Formula; Space group; System; Functional; Remark; Result; experiment
Ba2 Bi2 I1 Sr2; R-3m; -; r²SCAN+rVV10; the magnetic order is undecided; "maximum local moment m_max 0.04 μB; J_s 0.02 T; unsigned degree of spin polarisation at E_F 10 %"; -
Ce1 Sb2 Sc1; R-3m; -; r²SCAN; -; ΔE_f -1.24 eV per atom; -
CaC₂-II; C2/c; -; PBE0; -; ΔE_f -0.03 eV per atom; CaC2 (C11, I4/mmm): formation enthalpy -59.8 kJ/mol (298 K)
Al1 As1 Ge2 O8; C2/c; -; r²SCAN+rVV10, averaged at 300 K; -; avg. m_h* 2.17 mₑ; -
Zr2B3; Cmcm; dilute Cu solute; r²SCAN; -; "Cu solution energy E_sol 0.82 eV; E_sol(Cu) at the solubility limit 1.21 eV; relaxation volume of the Cu solute 9.1 Å³; solution enthalpy difference (at saturation minus from the element) 0.38 eV"; -
Cr1 Te2; P3m1; -; r²SCAN+rVV10; -; "energy of exfoliation 30.0 meV/Å²; non-dispersion part of the exfoliation energy 11.9 meV/Å²"; -
Ba3 Ni1 O9 Ru2; P6₃/mmc; -; r²SCAN; -; ΔE_f -2.08 eV per atom; -
Cd3 Mo1 N4; I-42m; -; HSE; -; theoretical band gap 2.20 eV; -
Ge3 Hf1 Sc2; Cmcm; (103) facet; r²SCAN; -; vacuum work function 4.14 eV; -
SnF4; I4/mmm; -; HSE; -; theoretical E_g (direct) 5.84 eV; -
MgHgTe2; I-42d; -; r²SCAN+rVV10; -; net magnetic moment μ 0.00 μB per atom; -
Bi1 Na1 S2; C2/c; -; HSE06 with spin-orbit coupling; -; "minimum direct gap minus fundamental gap from HSE06 with spin-orbit coupling 0.05 eV; E_g(HSE06) − E_g(HSE06+SOC) 0.70 eV"; -
CuMg4Zn12Be2AlTe20; I-4; Li on Zn's site; the study of a defect (r²SCAN, along one configuration coordinate); -; width of the acceptor-related luminescence band at room temperature 0.19 eV; -
Al1 Cu1 Li2 S5 Si1; C222₁; -; HSE; -; ΔE_f -1.09 eV per atom; -
C15b Laves phase MgCu₄Sn; -; face: (1 0 0); r²SCAN, with faces that a learned potential relaxed and DFT didn't; -; formation energy of a 5 nm nanoparticle from MLIP-relaxed slabs (no DFT relaxation) 0.044 eV per atom; -
Zr3As; Cmcm; (130) surface; r²SCAN; -; vacuum work function 3.83 eV; -
rock salt NiO; -; -; r²SCAN+rVV10; -; "mass density 6.94 g/cc; cohesive energy of the solid 5.09 eV per atom"; density 6.7 g/cm³ (bunsenite), cohesive energy 4.7237 eV per atom (cubic, 0 K)
Cu1 Se2 Ta1; P6₃mc; -; r²SCAN; -; "rigidity modulus 51 GPa; Young's modulus E 132 GPa"; -
K₉HC₁₃O(OH)₈; P1; -; HSE; -; theoretical E_g (direct) 0.58 eV; -
Pr3SbSe3; I4132; -; HSE; 4f levels left out; "theoretical E_g (direct) 0.80 eV; theoretical band gap in the presence of spin-orbit coupling 0.62 eV"; -
AcSi2; I41/amd; (110) surface; r²SCAN+rVV10; -; vacuum work function 3.39 eV; -
Cs3 S8 Tl1 W2; Pc; (010) facet, against: water; r²SCAN+rVV10; -; "ionisation potential from a semi-local functional 5.82 eV; electron affinity (semilocal DFT) 3.52 eV"; -
S1 Sc2 Te2; R-3m; -; r²SCAN; -; "mass density 4.64 g/cc; E_hull (compound itself excluded from the hull) 101 meV/atom; cohesive energy of the solid 4.70 eV per atom"; -
Cs2Ba14Ti2O17; P4/nmm; -; r²SCAN+rVV10; the magnetic order is undecided; "maximum local moment m_max 0.04 μB; J_s 0.00 T; unsigned degree of spin polarisation at E_F 0.00 %"; -